FrRb₂Ag₃Sb₂ [R3̄m], neutral Ar interstitial defect, 32-atom host supercell / HSE06 / calculated largest spacing between adjacent energy levels near the Fermi level: 1.520 eV / calculated electronic gap between occupied and empty levels: 1.520 eV
CaBi₂ZrO₆ [R3] / DD-r2SCANH+SOC / calculated largest spacing between adjacent energy levels near the Fermi level: 4.689 eV / calculated electronic gap between occupied and empty levels: 4.689 eV
Po [Pm3̄m], (1 1 0) face, t_film = 11.7 Å / r²SCAN (remark: doubtful) / near-Fermi-level density of states (DOS, window half-width ≈ 0.2 eV): 0.516 states/eV per atom
La₃Pt₇Ag₂ [C2/m], neutral vacant La site (20-fold site), 36-atom host supercell / HSE06 / near-Fermi-level density of states (DOS, window half-width ≈ 0.4 eV): 0.407 states/eV per atom